Calculated properties

BC2V6 (space group R-3)
functional: SCAN
density of states within about 0.4 eV of the Fermi level: 0.672 states/eV per atom

Ga2Ti2O7 (space group P21/c)
functional: WC
remark: doubtful
mean electron mass: 2.75 electron masses

UTcC2 (space group Pnma), (001) surface, 5.5 Å film
functional: hybrid DFT (HSE06)
computed band gap: 0.0 eV

InAlTe3 (space group P21/c), (001) surface, 11.1 Å film
functional: PBEsol+D3(BJ)
computed band gap: 0.9 eV

CsVSe3 (space group C2221), neutral Se vacancy (next to 2 V), 40-atom cell, from the pure elements
functional: hybrid DFT (HSE06)
remark: doubtful: it includes the strain energy of another functional's geometry
defect formation energy: -0.8 eV

ordered ScSe0.5S0.5 (space group P63/mmc, #194), neutral Sc monovacancy, 32 atoms/cell
functional: HSE03
remark: doubtful: the average over energy may be far from the value at the Fermi level itself, and can even change the other way
density of states within about 0.4 eV of the Fermi level: 0.343 states/eV per atom

Ca2Ag3Ga4Al (space group P-4m2, #115), neutral Ag monovacancy (5-fold site), 30 atoms/cell
functional: r2SCAN+rVV10
density of states within about 0.4 eV of the Fermi level: 0.422 states/eV per atom

(100)-oriented Ca2Ni2Zn surface (space group Immm, #71), film 8.2 angstroms in thickness
functional: HSE03
work function: 3.0 eV

MgLaIrGe2, (100)-oriented slab, thickness ≈ 12 Å, Y substituted for the outermost La
functional: HISS
density of states within about 0.2 eV of the Fermi level: 0.345 states/eV per atom

MgNi (space group P63/mmc), neutral C interstitial, 36-atom cell, Ni-rich
functional: r2SCAN+rVV10
defect formation energy: 0.7 eV

TiSnTaS6 (space group Cm, #8), ultrathin sheet, 1 ML
functional: HSE06+D3(BJ)
remark: doubtful: it includes the strain energy of another functional's geometry
energy of formation: -1.0 eV per atom

Ta2Pd3 (space group I4/mmm, #139), W replacing Ta, 1 in every 10 substituted
functional: DFT (r2SCAN)
density of states within about 0.4 eV of the Fermi level: 0.649 states/eV per atom

Ga4Al3P4As3 (space group R3m, #160), neutral As on the Ga site (site 3 of 4), 42-atom cell, chemical potentials of the pure elements
functional: PET-OMat-S (machine-learned potential)
defect formation energy: 2.2 eV

MgY2F8 (space group C2/m), (001) surface, 4.3 Å film
functional: hybrid DFT (HSE06)
electron affinity: 1.6 eV

(110)-oriented MgAuIn surface (space group F-43m, #216), film 4.5 angstroms in thickness
functional: DFT (r2SCAN)
mean distance to the nearest neighbour: 2.750 Å
distance between the film's outermost nuclei: 2.629 Å
shortest distance between two atoms: 2.722 Å

perovskite lanthanum lutetium oxide
functional: OFR2
remark: doubtful: it includes the strain energy of another functional's geometry
energy of formation: -3.6 eV per atom